First-principles data

At the r2SCAN level, Pd3B2 (space group R-3c) (spin-orbit: if heavy) shows an electrical resistivity of a square nanowire 8 nm wide at 300 K (r2SCAN, with any SOC correction) of 39.2 μΩ-cm. At the r2SCAN level, trigonal Na₂Ca₂N (space group P-3m1) shows an electrical resistivity of a square nanowire 8 nm wide at 300 K (r2SCAN, with any SOC correction) of 14.8 μΩ-cm, an electron Drude lifetime τ_D at T = 300 K from r2SCAN, with spin–orbit correction if any of 49.1 fs, a r2SCAN Ziman electron-phonon resistivity at 77 K, SOC-corrected where applicable of 0.95 μΩ-cm, a plasma energy ħω_p calculated with r2SCAN, including any SOC shift of 4.06 eV, a phonon-limited TCR at 300 K (r2SCAN, including any SOC correction) of 0.370 % per K and a ratio of the resistivity along the least conductive direction to that along the most conductive of 143.05. At the r2SCAN level, tetragonal Pd₅Zn₂In₂ (space group P4/mmm) (spin-orbit: if heavy) shows an electrical resistivity of a square nanowire 8 nm wide at 300 K (r2SCAN, with any SOC correction) of 17.0 μΩ-cm. According to r2SCAN, Sc2Nb2AlC3 (space group P63/mmc) (spin-orbit: if heavy) has an electrical resistivity of a square nanowire 8 nm wide at 300 K (r2SCAN, with any SOC correction) of 49.4 μΩ-cm.